We ran RPBE molecular dynamics on one impact of a neutral 25 eV H atom on pristine monoclinic HfO₂(1̄11) (incident along the normal, aimed at a point 0.1 Å from the highest Hf atom, on a line that passes 1.69 Å from O at the top and 0.10 Å from Hf 0.9 Å below the top, slab at 0 K) (remark: not checked against measurements; one trajectory, not a mean) and found that its number of substrate bonds left broken is 0.00. We ran r²SCAN molecular dynamics on one impact of a neutral 8 eV He atom on clean W(100) (incident along the normal, on a line that passes 1.08 Å from W at the top and 1.44 Å from W 1.5 Å below the top, slab at 0 K) (remark: not checked against measurements; one trajectory, not a mean) and found that its number of substrate bonds left broken is 0.00. When one impact of a neutral 25 eV Ar atom on initially bare Si(100), with buckled dimers (p(2×2)), after adding 13.5 F per nm² (incident along the normal, aimed at a point 0.1 Å from the highest Si atom, on a line that passes 1.30 Å from F 0.8 Å above the top and 1.50 Å from F 0.6 Å above the top, slab at 0 K) is calculated with r²SCAN molecular dynamics (remark: not checked against measurements; one trajectory, not a mean), the number of the slab's bonds left broken (between the atoms that remain, after relaxing) is 0.00 and the number of new bonds in the slab (between the atoms that remain, after relaxing) is 1. When one impact of a neutral 4 eV Xe atom on clean Pt(111) (angle to normal: 45°, impact parameters: 1.31 Å and 1.61 Å (two top-layer Pt atoms), slab temperature: 0 K) is calculated with r²SCAN molecular dynamics (remark: not checked against measurements; one trajectory, not a mean), the number of substrate bonds left broken is 0.00.